* antifluorite beryllium carbide, -2.25% [111] uniaxial strain: GW (G0W0 from PBEsol) theoretical smallest direct gap 5.106 eV
* tetragonal CsKPb2Br6 (P4/mmm, no. 123): HSE06@PBE theoretical smallest direct gap 2.126 eV